Calculated properties

1T-HfS2 [P-3m1], Gd on Hf's site, with the pure elements as reservoirs; hybrid DFT (HSE06) (remark: a hybrid suits this metal reservoir poorly; the guest's 4f shell is frozen; not checked against measurements); formation energy with Fermi level in mid gap: 0.28 eV; most stable charge with Fermi level in mid gap: -1 e; formation energy with Fermi level at valence band top (charge -1): 1.22 eV
[Ir(C3H4N2)(H2O)5]³⁺ dissolved in water, octahedral, singlet, ligand bound by 1 ring N, protonated at ring N; ligand, in any protonation state: pyrazole; B3LYP-D4/C-PCM with no outer waters; O-H bond length of the most positive H: 0.976 Å; zero-point energy: 536.8 kJ/mol; coordination number of Ir: 6
single niobium adatom at a close-packed step of Ta(110); DFT (PBEsol) (remark: the same calculation in r2SCAN+rVV10 missed its lab check on barriers); hopping barrier on the upper terrace: 0.403 eV; hopping barrier along the step's foot: 0.474 eV; barrier for descending the step by a hop, from its upper edge: 1.986 eV; Ehrlich-Schwoebel barrier by a hop (descent saddle less terrace saddle): 1.410 eV; barrier for descending the step by exchange, from its upper edge: 0.394 eV; Ehrlich-Schwoebel barrier by exchange (descent saddle less terrace saddle): -0.182 eV
gaseous ZrHCl3, name: trichlorohydridozirconium; binary-encounter-Bethe (BEB) theory on G0W0 levels//ωB97X-D3(BJ) (remark: not checked against measurements); peak total electron-impact ionization cross section: 14.7 Å²; electron energy at the peak of the ionization cross section: 69 eV
MoC [P-6m2], Os migration by the vacancy mechanism, on Mo's site, paired with a vacancy of Mo; DFT (r2SCAN); Bader charge of Os (in the lowest state): 0.71 e; magnetic moment of Os (in the lowest state): 0 μB; relaxation volume (in the lowest state): -3.8 Å³; shortest Os-C distance (in the lowest state): 2.16 Å
gas-phase dissociative electron attachment e⁻ + Sc(OH)(OEt)2 → Sc(OEt)2⁻ + OH; ωB97M-V//ωB97X-D3(BJ) (remark: not checked against measurements); thermochemical threshold energy at 0 K: 4.72 eV
indium gallium oxide (amorphous, 1 In per 2 Ga), Ga atom (with a share of the trapped electrons; neighbours O at 1.89, 1.93 and 1.95 Å; nearest metal In at 2.71 Å; 1.59 Å from the defect) at an O vacancy (charge 0; the missing O was bonded to 1 In and 2 Ga; nearest metals Ga at 1.6 Å, In at 1.7 Å, Ga at 1.9 Å, Ga at 3.0 Å and Ga at 3.4 Å); DFT (r2SCAN) (remark: not checked against measurements; a learned potential made the glass; with the core hole its sign may differ); initial-state Ga 1s binding-energy shift (relative to its element's mean in the defect-free film): 0.21 eV; initial-state Ga 1s binding-energy shift (relative to the same atom without the defect): 0.17 eV
clean Pt(111), ordered monolayer of the sulfonic acid C12H26O3S (R-SO3H → RSO3* + ½ H2, R = dodecyl), 1-molecule cell, 5 molecules/nm²; r²SCAN+rVV10 on rev-vdW-DF2 geometries (remark: not checked against measurements; includes a rearrangement of the surface); reaction energy per molecule (from the uncoated surface and the gas, negative if favourable): -1.60 eV